compound & symmetry & case & theory & remark & result \\
\hline
reaction Ru(EtCp)(dmpd)* + O* → Ru(cyclo[C(CHCH3)CHCHCHCH])(dmpd)* + OH* on Ru(10-11) & - & dmpd: 2,4-dimethylpentadienyl & harmonic transition-state theory on optB88-vdW//rev-vdW-DF2 & the same calculation in rev-vdW-DF2 missed its lab check on barriers; close to its periodic image, so may depend on the cell's size & log10 of the backward rate constant in s⁻¹ (300 °C, per site at unit coverages) -19.6 \\
Si(100)-(2×1):H with one H on each dimer atom & - & etch step (*Si)2(*SiH)SiH + H2(g) → (*Si)2SiH2 + *SiH2 (H2 breaking the Si-Si dimer bond), 1.18 nm² cell & transition-state theory on r²SCAN+rVV10 & this method missed its lab check on barriers & log10 of the rate of crossing the barrier in s⁻¹ (from the gas at 1 Torr, per free site, 25 °C) -37.9; log10 of the rate of crossing the barrier in s⁻¹ (from the gas at 1 Torr, per free site, 250 °C) -19.6; log10 of the rate of crossing the barrier in s⁻¹ (from the gas at 1 Torr, per free site, 600 °C) -9.8 \\
cubic Ag & Fm-3m, #225 & in tension along [110], other stresses relaxed & r2SCAN & - & strain energy (at 1% tensile strain) 0.4 meV/atom; strain energy (at 2.5% tensile strain) 2.2 meV/atom; strain energy (at 5% tensile strain) 7.6 meV/atom; strain energy (at 6.2% tensile strain) 10.9 meV/atom; strain energy (at 6.9% tensile strain) 12.6 meV/atom; strain energy (at 7.5% tensile strain) 14.3 meV/atom \\
gaseous Zr(tBu)Cl3⁺ & - & doublet, cation of: (tert-butyl)trichlorozirconium & ωB97X-D3(BJ) & - & Zr-C distance (center to ligand) 2.372 Å; shortest Zr-Cl distance (center to ligand) 2.282 Å; longest Zr-Cl distance (center to ligand) 2.293 Å; smallest C-Zr-Cl angle 103 degrees; largest C-Zr-Cl angle 118 degrees; smallest Cl-Zr-Cl angle 109 degrees \\
free-standing 2H-WS2 monolayer with an adsorbed S atom & - & - & HSE06 & such values missed their lab check & transition level above valence band (0/-1) 2.75 eV; transition level below conduction band (0/-1) -0.39 eV; transition level relative to the vacuum level (0/-1) -3.36 eV \\
amorphous In-Ga-Zn-O (In:Ga:Zn = 1:1:2) & - & O atom (bonded to 1 In and 3 Zn; 3.96 Å from the defect) at interstitial H (charge -1; as a hydroxyl; nearest metals Ga at 2.5 Å, In at 2.7 Å, Ga at 2.8 Å, In at 3.0 Å and Zn at 3.1 Å) & HSE06 on r²SCAN geometries & such values missed their lab check; a learned potential made the glass; the structure isn't a minimum in HSE06; metals trap two of the electrons, and in HSE06 such forms are almost never as stable as charge +1; includes a lasting rearrangement of the glass & quadrupole coupling C_Q of ¹⁷O 0.83 MHz \\
WO3(001) (monoclinic, clean surface) & - & ordered monolayer of the thiol C4H10S (R-SH → RS* + H*, R = butyl, H* on a surface anion) & BEEF-vdW on rev-vdW-DF2 geometries & this kind of calculation missed its lab check; at one density or more, protons moved, so the layer isn't quite the equation's product & packing density with the lowest energy per molecule (out of 1.84 and 3.69) 3.69 molecules/nm² \\
gas-phase dissociative ionization e⁻ + SnCp2 → SnCp + Cp⁺ + 2 e⁻ & - & - & r²SCAN-D4//ωB97X-D3(BJ) & not checked against measurements & thermochemical threshold energy at 0 K 10.81 eV \\
methyl-terminated amorphous SiO2 with residual OH (2.8 Si-CH3 and 1.4 OH per nm²), a model of SiOCH & - & reaction O-H* + HfCp(NMe2)3 → O-Hf(C5H5)(NMe2)2* + HNMe2 (HfCp(NMe2)3 = (cyclopentadienyl)tris(dimethylamido)hafnium), 1.45 nm² cell & r²SCAN+rVV10 & one patch of a glass that a learned potential made; the slab may have a lower form & length of the new Hf-O bond in the product 1.99 Å \\
GeO2 glass & - & reaction Ge-O + H2O → Ge-OH + H-O of one molecule with one Ge-O bond, at one 1.75 Å bond picked for a low transition state, with the attacked Ge bonded to 4 O, and the leaving O to 2 Ge at an angle of 126° to the bond & PBE0-D3(BJ) on r²SCAN+rVV10 geometries & not checked against measurements; a learned potential made the glass & energy of the molecule beside the bond before it reacts (relative to the free gas and the empty glass) -0.61 eV \\
reaction Al(acac)(CH3)2* → Al(CH3)2* + acac* on Mo(110) & - & acac: acetylacetonate & optB88-vdW//rev-vdW-DF2 & the same calculation in rev-vdW-DF2 missed its lab check & activation barrier from the adsorbed reactant 0.40 eV; energy of the transition state relative to the gas-phase reactant -2.47 eV \\
polar orthorhombic (Pca21) Hf0.5Zr0.5O2 with Sr on 6.25% of the cation sites and compensating vacancies on 3.12% of the O sites & - & stress-free, one quasi-random Hf15Zr15Sr2O62 cell, uniform polarization reversal with oxygen crossing the cation planes, through Pbcm & r²SCAN+rVV10 & - & mean travel of the anions relative to the cations 0.680 Å; effective charge of an anion over its travel -2.01 e \\
amorphous Si2N2O & - & reaction Si-N + HF → Si-F + H-N of one molecule with one Si-N bond, at one 1.73 Å bond picked for a low transition state, with the attacked Si bonded to 3 O and 1 N, and the leaving N to 3 Si at angles of 116° and 123° to the bond, with the molecule beside it, before it reacts & r²SCAN+rVV10 & a learned potential made the glass & distance from the attacked Si to the leaving N 1.73 Å; distance from the attacked Si to the molecule's F 3.32 Å; distance from the molecule's F to the transferred H 1.01 Å; distance from the leaving N to the transferred H 2.64 Å \\
gaseous TaCl4(OEt) & - & name: tetrachloro(ethoxo)tantalum & binary-encounter-Bethe (BEB) theory on Hartree-Fock orbitals with an ωB97M-V threshold & not checked against measurements; Hartree-Fock's electronic state may differ from DFT's & peak total electron-impact ionization cross section 21.7 Å²; electron energy at the peak of the ionization cross section 76 eV \\
hexagonal Al3Ir & P63/mmc, #194 & aluminum–iridium divacancy & PBEsol & the same calculation in r2SCAN missed its lab check on diffusion in compounds; a lower path may exist; the crystal distorts easily, so it may depend on the cell & migration barrier (in the basal plane) 2.97 eV \\
the gas-phase reaction ZrCl3(NSi2H6) → ZrCl3 + NSi2H6 & - & NSi2H6: disilylamido & PBE0-D3(BJ) & not checked against measurements & bond dissociation enthalpy at 298 K 441.6 kJ/mol; reaction entropy at 298 K and 1 bar 190 J/(mol K) \\
diffusion of subsurface N toward the Al/Ir-terminated IrAl(110) surface & - & 2.0 N atoms/nm², from its most stable site up to 2.15 Å deep to that on the surface & r²SCAN+rVV10 on rescaled rev-vdW-DF2 geometries & not checked against measurements & overall barrier (without zero-point energy) 0.18 eV \\
gas-phase reaction BMe2(NHMe) → BMe2 + NHMe & - & - & a collision-limit estimate on ωB97M-V//PBE0-D3(BJ) & not checked against measurements & log10 of an upper bound on the high-pressure rate constant in s⁻¹ (200 °C) -40.7; log10 of an upper bound on the high-pressure rate constant in s⁻¹ (300 °C) -30.1; log10 of an upper bound on the high-pressure rate constant in s⁻¹ (400 °C) -22.7 \\
P in place of one Pt atom 2.3 Å below the Pt(111) surface & - & P relaxes off the site & r²SCAN+rVV10 on rescaled rev-vdW-DF2 geometries & the same calculation in rev-vdW-DF2 missed its lab check on pure metals & substitution energy (P taken from gaseous PH3 minus 3/2 H2, Pt returned to solid Pt) -1.29 eV; segregation energy (from the like site 4.6 Å deep, negative if this site is favored) -1.00 eV \\
gas-phase dissociation SiMe3(OEt) → SiMe2(OEt) + CH3 & - & - & CCSD(T)//ωB97X-D3(BJ) & not checked against measurements & bond dissociation energy at 0 K 3.99 eV \\
HCl-mediated Sn–O bond scission in aqueous Sn(CH3)(OH)2-OSn(OH)2CH3 (a molecular model of a tin-oxo photoresist) & - & 3 further explicit waters, etchant at 1 mol/L, its parts already together, a path on which the metal first binds the new group & PBE0-D3(BJ)/SMD//B3LYP-D4 & this method missed its lab check; the vibrations don't confirm a saddle; includes the metal's uptake of water; the metal may hold too few waters; forms with a further bridge, which can be much lower, were left out & Gibbs energy of the second transition state relative to the separated reactants (Sn-O breaks, 25 °C) -39.3 kJ/mol \\
amorphous In-Ga-Zn-O (In:Ga:Zn = 1:3:6) & - & O atom (bonded to 4 Zn at 1.90 to 2.03 Å), defect-free, quenched sample 4 & LAK on r²SCAN geometries & such values missed their lab check; a learned potential made the glass & quadrupole coupling C_Q of ¹⁷O -2.35 MHz \\
pyridine adsorbed on bare CoSi2(111), ending in a Si-Co-Si trilayer & - & coverage 0.91 per nm², intact & vdW-DF2 & - & shortest bond from adsorbate N to surface Si 2.01 Å \\
monoclinic HfO2 & P21/c, #14 & gold on the hafnium site (Au_Hf), charge +2, spin 1/2, about C1 symmetry, nucleus: O with 1 Au at 2.01 Å and 2 Hf at 2.16 to 2.22 Å, 2.64 Å from the atom with the most spin & r²SCAN on HSE06 geometries & in a test radical the isotropic part was over 25% off the all-electron value & isotropic ¹⁷O hyperfine coupling a -7.40 MHz; axial ¹⁷O hyperfine coupling b (A∥ = a + 2b) -7.15 MHz \\